Computed values

TaLi6Te4I3 (R3, No. 146), temperature: 300 | Boltzmann equation in PET-MAD, on a structure that the potential relaxed and DFT didn't | share of the lattice thermal conductivity that is tunnelling between modes at 300 K by the Boltzmann equation in a learned potential 8.30 % | share of the heat-carrying phonons' scattering that is by four-phonon collisions at 300 K by the Boltzmann equation in a learned potential 24.3 % | free path beyond which half of the heat is carried at 300 K by the Boltzmann equation in a learned potential 48.2 nm | lattice thermal conductivity along a at 300 K by the Boltzmann equation in a learned potential 1.17 W/(m K) | lattice thermal conductivity along b at 300 K by the Boltzmann equation in a learned potential 1.17 W/(m K) | lattice thermal conductivity along c at 300 K by the Boltzmann equation in a learned potential 1.26 W/(m K)
Be3BN (R-3m, No. 166) | DFT (PBEsol) | formation energy -0.28 eV per atom
PdRb6H2 (C2/m, No. 12) | r2SCAN+rVV10 | volume 54.8 Å³ per atom
vanadium trifluoride oxide (Cc, No. 9), temperature: 300 | Boltzmann equation in PET-MAD, on a structure that the potential relaxed and DFT didn't | mean lattice thermal conductivity at 300 K by the Boltzmann equation in a learned potential 1.73 W/(m K) | lattice thermal conductivity in its best direction at 300 K by the Boltzmann equation in a learned potential 2.73 W/(m K) | lattice thermal conductivity in its worst direction at 300 K by the Boltzmann equation in a learned potential 1.14 W/(m K) | ratio of the best direction's lattice thermal conductivity to the worst's at 300 K by the Boltzmann equation in a learned potential 2.40 | mean lattice thermal conductivity with one isotope of each element at 300 K by the Boltzmann equation in a learned potential 1.73 W/(m K) | mean width of the phonons, as a share of their frequency, at 300 K by the Boltzmann equation in a learned potential 4.60 %
In2VTe4 (P-3m1), (0001) surface | r2SCAN+rVV10 | surface energy 0.13 J/m²
GaIn2Mg5 (I4/mcm, No. 140), (101) slab | DFT-LDA | work function 3.97 eV
Pb4CuSe4Br (P3m1) | HSE06 hybrid DFT | volume 28.4 Å³ per atom
tellurium pentoxide (P21, No. 4) | HSE06+D3 | calculated least direct gap 3.68 eV | calculated band gap with spin-orbit coupling 3.40 eV | density 5.85 g/cm³ | energy above competing phases 1 meV/atom; vs expt.: density = 5.69 g/cm³
InSb2O6 (P-31m) | r2SCAN+rVV10 | volume 12.7 Å³ per atom
chalcopyrite cadmium tin diphosphide | r2SCAN+rVV10 | volume 25.2 Å³ per atom
Ti2PbBaO6 (I4mm, No. 107) | r2SCAN with the gap of HSE06, with independent particles | film's extinction coefficient k at 248 nm 0.49 | film's refractive index n at 248 nm 3.20
hafnium fluoride (I4/mmm, No. 139) | HSE06 hybrid DFT | calculated least direct gap 7.44 eV | calculated band gap with spin-orbit coupling 7.35 eV
TaSn2Pb4AsO13 (Pc, No. 7) | r2SCAN meta-GGA | lattice thermal conductivity in its best direction at 300 K by the Boltzmann equation in r2SCAN 1.26 W/(m K)
Pt2Fe6YbBaSb24 (R-3, No. 148), temperature: 300 | r2SCAN meta-GGA | lattice thermal conductivity in its best direction at 300 K by the Boltzmann equation in r2SCAN 1.46 W/(m K) | mean lattice thermal conductivity with one isotope of each element at 300 K by the Boltzmann equation in r2SCAN 1.36 W/(m K) | share of the heat-carrying phonons' scattering that is by four-phonon collisions at 300 K by the Boltzmann equation in r2SCAN 12.7 % | free path beyond which half of the heat is carried at 300 K by the Boltzmann equation in r2SCAN 10.0 nm | lattice thermal conductivity along a at 300 K by the Boltzmann equation in r2SCAN 1.30 W/(m K) | lattice thermal conductivity along b at 300 K by the Boltzmann equation in r2SCAN 1.30 W/(m K)
BiO2F (P4/mmm, No. 123) | r2SCAN meta-GGA | volume 18.0 Å³ per atom
Ag2Zn2ThSiO12As2 (C2/c, No. 15) | HSE06 hybrid DFT | calculated band gap 3.26 eV